DFT results

[r²SCAN+SOC] Li2SiF6 (P321, trigonal), hole-type charge carriers (remark: The holes are so heavy that they may hop rather than move in bands, which the calculation assumes): Seebeck coefficient (1e+18 cm⁻³ doping, 600 K) = 894 μV/K, Seebeck coefficient (1e+19 cm⁻³ doping, 600 K) = 696 μV/K, Seebeck coefficient (1e+20 cm⁻³ doping, 600 K) = 497 μV/K, Seebeck coefficient (1e+21 cm⁻³ doping, 600 K) = 298 μV/K
[HSE06+SOC] rock-salt SrS (Fm-3m, cubic), electrons in the conduction band: Seebeck coefficient (1e+18 cm⁻³ doping, 600 K) = -583 μV/K, Seebeck coefficient (1e+19 cm⁻³ doping, 600 K) = -386 μV/K, Seebeck coefficient (1e+20 cm⁻³ doping, 600 K) = -197 μV/K, Seebeck coefficient (1e+21 cm⁻³ doping, 600 K) = -60 μV/K
[r²SCAN+SOC] Sn3GeO5 (P21), holes: Seebeck coefficient (1e+18 cm⁻³ doping, 600 K) = 577 μV/K, Seebeck coefficient (1e+19 cm⁻³ doping, 600 K) = 380 μV/K, Seebeck coefficient (1e+20 cm⁻³ doping, 600 K) = 196 μV/K, Seebeck coefficient (1e+21 cm⁻³ doping, 600 K) = 72 μV/K
[r²SCAN+SOC] SnCsSe3 (P-1, triclinic), electrons in the conduction band: Seebeck coefficient (1e+18 cm⁻³ doping, 600 K) = -562 μV/K, Seebeck coefficient (1e+19 cm⁻³ doping, 600 K) = -365 μV/K, Seebeck coefficient (1e+20 cm⁻³ doping, 600 K) = -184 μV/K, Seebeck coefficient (1e+21 cm⁻³ doping, 600 K) = -66 μV/K